LiBi2CuS4 in Cmcm | r2SCAN+rVV10 | D_calc: 5.82 g/cm3 | cohesive energy per atom: 3.43 eV per atom